Calculated properties

| compound | symmetry | theory | modulus of elasticity in shear [GPa] | Young's modulus of elasticity [GPa] | Poisson's ratio | density ρ [g/cc] | bulk modulus B [GPa] | universal anisotropy |
|---|---|---|---|---|---|---|---|---|
| 6H-AlCaSi | No. 194 | r²SCAN | 43.2 | 105 | 0.21 | 2.36 | 54.1 | 0.43 |
| CaRhB4 | Cmmm | r²SCAN | 166 | 387 | 0.17 | 5.09 | 195 | 0.07 |
| tetragonal Nb$_5$Pt$_4$Au intermetallic | No. 123 | r²SCAN | 111 | 288 | 0.30 | 14.6 | 235 | 0.99 |
| tetragonal zinc manganese fluoride ZnMn$_2$F$_6$ | No. 136 | r2SCAN+U | 31.7 | 86.2 | 0.36 | 4.23 | 101 | 2.3 |
| Sc5Ag4In | P4/mmm | r²SCAN | 35.3 | 93.1 | 0.32 | 6.27 | 85.6 | 1.2 |
| LaSeF | Pnma | r2SCAN+rVV10 | 17.3 | 47.7 | 0.37 | 5.22 | 62.0 | 2.2 |
| monoclinic SrHfAs$_2$O$_8$ | No. 12 | r²SCAN | 38.1 | 93.6 | 0.23 | 5.07 | 47.5 | 1.4 |
| tetragonal Co$_3$ZnGa$_2$ intermetallic | No. 123 | r²SCAN | 92.2 | 230 | 0.25 | 9.01 | 153 | 0.76 |
| Pr(NH2SO3)3·2H2O | P-1 | r2SCAN+rVV10 | 15.9 | 40.3 | 0.26 | 2.73 | 26.0 | 1.2 |
| orthorhombic HfPd$_3$Pt$_4$ intermetallic | No. 71 | r²SCAN | 81.6 | 218 | 0.34 | 17.1 | 226 | 0.64 |
| tetragonal lanthanum rhodium iridium silicide La$_2$Rh$_3$IrSi$_4$ | No. 115 | r²SCAN | 59.3 | 158 | 0.33 | 8.43 | 156 | 0.12 |
| hexagonal gold rhodium oxide AuRhO$_2$ | No. 194 | r²SCAN | 51.0 | 140 | 0.38 | 10.8 | 182 | 1.2 |
| tetragonal V$_2$MnFe intermetallic | No. 123 | r²SCAN | 96.0 | 223 | 0.16 | 6.66 | 111 | 0.00 |
| trigonal scandium telluride Sc$_5$Te$_6$ | No. 164 | r2SCAN+rVV10 | 36.7 | 90.5 | 0.23 | 5.49 | 56.1 | 0.40 |
| orthorhombic manganese platinum chromium oxide MnPtCr$_2$O$_8$ | No. 65 | r2SCAN+U | 104 | 273 | 0.31 | 6.80 | 240 | 3.1 |
| tetragonal Nb$_2$MoAu intermetallic | No. 123 | r²SCAN | 55.5 | 153 | 0.37 | 11.5 | 201 | 0.15 |